First-principles data

Si(PO4)(OH) (C2/c) was studied in r2SCAN, where its hydrostatic pressure coefficient of the energy gap equals 73.7 meV/GPa, its calculated slope of Eg versus the natural logarithm of volume equals -8.90 eV, its calculated hydrostatic deformation potential of the lowest direct gap (dE/d ln V) equals -9.60 eV and its incompressibility K equals 121 GPa.
Within r2SCAN, ZnInAl (P21/m) is found to have a 3d-projected local density of states at the Fermi level per eV per zinc atom of 0.010, a 5s-projected local density of states at the Fermi level per eV per indium atom of 0.12, a 5p-projected local density of states at the Fermi level per eV per indium atom of 0.33 and a 3p-projected local density of states at the Fermi level per eV per aluminum atom of 0.23.
Within r2SCAN, SrMg12 (I4/mmm) is found to have a shear modulus μ of 24.8 GPa, a tensile modulus of 60.4 GPa, a Poisson's ratio σ of 0.22, a mass density of 1.95 g cm⁻³, an incompressibility K of 35.6 GPa and a universal anisotropy factor AU of 0.18.
PtZn2 (Pnma) was studied in r2SCAN, where its interband imaginary permittivity ε″ at 3 eV equals 8.0 and its interband imaginary permittivity ε″ at 5 eV equals 8.3.
Within r2SCAN, La3IrPd2Sn3 (P-62m) is found to have a minimum Ir–Sn interatomic distance of 2.81 Å, a minimum Pd–Sn interatomic distance of 2.96 Å and a minimum La–Pd interatomic distance of 3.12 Å.
Ti2WAu (P4/mmm) was studied in r2SCAN, where its Vzz at the Ti nucleus equals 1.55 ×10²¹ V/m², its EFG asymmetry (Ti) equals 0.00, its absolute value of the nuclear quadrupole coupling constant of titanium equals 9.24 MHz, its highest nuclear quadrupole resonance frequency of titanium equals 1.98 MHz, its Vzz at the W nucleus equals 25.9 ×10²¹ V/m² and its EFG asymmetry (W) equals 0.00.
CaCuMg14O16 (Pmmm) was studied in r²SCAN+U, where its minimum Cu–O interatomic distance equals 1.95 Å, its minimum Mg–O interatomic distance equals 2.04 Å and its minimum Ca–O interatomic distance equals 2.14 Å.
Within r²SCAN+U+rVV10, Fe2PtI8 (C2/m) is found to have an average Fe Bader charge of 1.11 e, an average Pt Bader charge of 0.01 e and an average I Bader charge of -0.28 e.
CsRbGeO3 (C2/m) was studied in r2SCAN, where its convex hull distance ΔE_hull equals 2 meV atom⁻¹, its cohesive energy of the solid equals 4.20 eV per atom and its mass density equals 4.54 g cm⁻³.
Within r²SCAN+U, CaFeP4O12 (C2/c) is found to have an average Ca Bader charge of 1.68 e, an average Fe Bader charge of 1.58 e, an average P Bader charge of 3.89 e and an average O Bader charge of -1.57 e.
Ba8CaAu4 (C2/m) was studied in r2SCAN, where its average Ba Bader charge equals 0.97 e, its average Ca Bader charge equals -1.00 e and its average Au Bader charge equals -1.68 e.
Rb3K2IrO6 (C2/m) was studied in HSE06, where its calculated energy gap equals 1.03 eV.
K6Si2O7 (P2_1/c) was studied in r2SCAN, where its formation energy from the elements equals -2.37 eV per atom.
Within r2SCAN, Y2Mn2Zn15 (R-3m) is found to have a net magnetic moment μ of 0.00 μ_B/atom.
Pd5CdAl4 (P4/mmm) was studied in r2SCAN, where its 4d-projected local density of states at the Fermi level per eV per palladium atom equals 0.20, its 4d-projected local density of states at the Fermi level per eV per cadmium atom equals 0.007 and its 3p-projected local density of states at the Fermi level per eV per aluminum atom equals 0.31.
Within r2SCAN, Mg2HfPd2 (Cmmm) is found to have a 5d-projected local density of states at the Fermi level per eV per hafnium atom of 0.77 and a 4d-projected local density of states at the Fermi level per eV per palladium atom of 0.18.
LaY2ScO (P4/mmm) was studied in r2SCAN, where its average La Bader charge equals 0.34 e, its average Y Bader charge equals 0.69 e, its average Sc Bader charge equals -0.18 e and its average O Bader charge equals -1.55 e.
SmMnB4 (Pbam) was studied in r2SCAN, where its average Sm Bader charge equals 1.61 e, its average Mn Bader charge equals 0.73 e and its average B Bader charge equals -0.58 e.
Within r2SCAN, LiAgRuCl6 (P-31c) is found to have a convex hull distance ΔE_hull of 1 meV atom⁻¹, a cohesive energy of the solid of 3.08 eV per atom and a mass density of 3.62 g cm⁻³.
Sr3O2(PO4) (Cmc2_1) was studied in r²SCAN shifted to the HSE06 gap, where its long-wavelength refractive index equals 1.84, its electronic dielectric constant equals 3.38, its index of refraction at 589 nm equals 2.12, its long-wavelength Δn equals 0.512, its birefringence at 589 nm equals 1.136 and its E_onset (direct absorption, α = 1/μm) equals 2.52 eV.
C3H19NNa2O12P2 (P-1) was studied in r²SCAN+rVV10, where its elastic constant C24 equals -6.0 GPa, its elastic constant C25 equals -0.2 GPa, its elastic constant C26 equals -1.2 GPa, its elastic constant C34 equals 0.4 GPa, its elastic constant C35 equals -3.9 GPa and its elastic constant C36 equals -0.2 GPa.
RbLiPuO3 (P21/m) was studied in r2SCAN, where its μ_0M_s equals 0.46 T.
Within r²SCAN+SOC, FePd3 (I4/mmm) is found to have a MAE per unit volume of -1.75 MJ/m³, an E_MCA of -0.63 meV per magnetic atom and a spin magnetization of 0.84 T. In the lab, FePd3 (Cu3Au type, Pm-3m) shows a saturation moment per atom of 1 μB (approximate value).
Pd6Au5Te (Immm) was studied in r2SCAN, where its mean Bader basin volume V_Bader of Pd equals 15.4 Å3, its mean Bader basin volume V_Bader of Au equals 18.0 Å3 and its mean Bader basin volume V_Bader of Te equals 17.5 Å3.